Computed values

ωB97M-V//PBE0-D3(BJ) gives the gas-phase reaction MgCp(OtBu) → MgCp + OtBu (remark: not checked against measurements) a reaction enthalpy for bond cleavage at 298 K of 407.4 kJ mol⁻¹, a ΔGr at 298 K and 1 bar of 356 kJ mol⁻¹, a ΔGr at 500 K and 1 bar of 318 kJ mol⁻¹ and a ΔGr at 700 K and 1 bar of 280 kJ mol⁻¹.
LAK on r2SCAN geometries predicts that an In atom (bonded to 6 O; 2.56 Å from the defect) at an O vacancy holding two H (charge +2; as one H on metal and a hydroxyl; the missing O was bonded to 1 In and 3 Zn; nearest metals Zn at 2.0 Å, Zn at 2.3 Å, Zn at 2.4 Å, In at 2.4 Å and Zn at 3.2 Å) in a-InZnO (In:Zn = 1:3) (remark: such values missed their lab check, which had only other elements; a learned potential made the glass) has a nuclear quadrupole interaction constant C_Q(¹¹⁵In) of -229 MHz.
HSE06 on r2SCAN geometries gives an O atom (bonded to 3 In and 1 Ga at 1.85 to 2.35 Å) in a-InGaO (In:Ga = 3:1) (pristine structure from quench run 1) (remark: such values missed their lab check; a learned potential made the glass) a ¹⁷O quadrupolar coupling constant C_Q of -3.30 MHz.
r²SCAN gives a Zn atom (bonded to 5 O; to 4 O without the defect; 3.84 Å from the defect) at interstitial H (charge -1; as a hydroxyl; nearest metals Zn at 2.4 Å, Zn at 2.5 Å, Zn at 2.6 Å, Ga at 2.6 Å and Zn at 3.0 Å) in amorphous multicomponent oxide with In, Ga and Zn cations in a mole ratio of 1:3:6 (remark: not checked against measurements; a learned potential made the glass; metals trap two of the electrons, and in HSE06 such forms are almost never as stable as charge +1; includes a lasting rearrangement of the glass; without the cell's charged background, about 0.2 eV higher per unit of positive charge; with the core hole its sign may differ) an initial-state zinc 1s core-electron binding energy minus its mean value in the film without defects of -0.12 eV and a ΔEB(Zn 1s, initial state) with respect to the same site in the defect-free cell of -0.35 eV.
r2SCAN+rVV10 predicts that the reaction TiCl2* → TiCl* + Cl* (further dissociation; following TiCl4 → TiCl3* + Cl* and then TiCl3* → TiCl2* + Cl*; the grafted Ti is bonded to four Ru of the surface) on Ru(0001) surface, no adsorbates or surface termination groups (1.01 nm² supercell) (remark: not checked against measurements) has a reaction energy ΔE of 0.70 eV and a reaction energy to the product at the most stable site found of 0.64 eV.
PBEsol ΔSCF on r2SCAN+rVV10 geometries predicts that an O atom (in OH; bonded to H, and to Si of the surface; accepting an H bond from O, donating an H bond to O) of reacted H2O (split into OH (on Si) and H (on O)) on dried amorphous SiO2, with strained, exposed Si and 1.4 free OH per nm² (coverage 0.69 per nm²) (remark: not checked against measurements; one small patch, and a learned potential made the glass; the surface is metastable, as it has a lower form; other products may be lower) has an O 1s core-level shift with respect to O bound to 2 H atoms in gaseous H2O of -1.03 eV.
PBEsol with a finer k-mesh on r2SCAN+rVV10 geometries gives t-KNbO3(001) (space group P4mm) between Ir-terminated IrAl(001) electrodes in short circuit (monodomain ferroelectric of 17 cation planes with KO terminations, CsCl-type IrAl epitaxially strained to it, atomically sharp interfaces) (remark: the same calculation in r2SCAN+rVV10 missed its lab check; the electrode is strained by up to 6.1%; sensitive to the k-mesh; carriers spilled into the film in r2SCAN+rVV10, so barriers and fields reflect a pinned band edge, not the interface; includes any change in the interface's bonding) a change in electron barrier height on polarisation reversal (pointing away from the electrode minus towards it) of 0.45 eV.
HSE06 (partly with r2SCAN force constants) + T-matrix and Boltzmann transport gives the As vacancy in zinc-blende indium(III) arsenide (charge state +3, free-carrier scattering neglected) (remark: the same calculation in r2SCAN missed its lab check on dopants that give free carriers; the defect's scattering is probably a little low; a lower structure may have been missed; this charge state may not be the stable one) a lattice thermal conductivity κL (300 K, 1e17 defects/cm³) of 27.1 W/m·K, a lattice thermal conductivity at 300 K for a defect concentration of 1 × 10¹⁸ cm⁻³ of 25.7 W/m·K, a κph (T = 300 K, n_def = 1 × 10¹⁹ cm⁻³) of 19.1 W/m·K, a lattice thermal conductivity at 300 K for a defect concentration of 1 × 10²⁰ cm⁻³ of 9.29 W/m·K and a lattice thermal conductivity at 300 K for a defect concentration of 1 × 10²¹ cm⁻³ of 3.56 W/m·K.
ωB97M-V//ωB97X-D3(BJ) gives the gas-phase dissociative electron attachment e⁻ + SbH2(NHMe) → SbH(NHMe)⁻ + H (remark: not checked against measurements) a thermochemical threshold Eth(0 K) of 1.59 eV.
HSE06 (relaxed in HSE06) gives V_O in amorphous In-Ga-Zn-O (In:Ga:Zn = 5:1:3 at. ratio) (structure 5, 168 atoms per cell) (remark: a learned potential made the glass; not checked against measurements; the RPA puts such levels lower in energy; corrected for the glass's own relaxation) a (+2/0) charge transition level below the conduction band minimum, between the most stable site of each charge state of -0.32 eV.
optB88-vdW//rev-vdW-DF2 predicts that the reaction SiH3F* → SiH2F* + H* on Si-terminated NbSi2(10-12) (remark: the same calculation in rev-vdW-DF2 missed its lab check) has a forward activation barrier from the adsorbed reactant of 0.07 eV and a transition-state energy relative to the gas-phase reactant of -0.78 eV.
r2SCAN+rVV10//rev-vdW-DF2 predicts that the surface reaction Al(N(CH3)2)I(ads) → Al(N(CH3)2)(ads) + I(ads) on Al3Ti(110) with Al termination (remark: this method puts whole depositions too far uphill) has a ΔEr (each adsorbed species calculated separately) of 0.85 eV.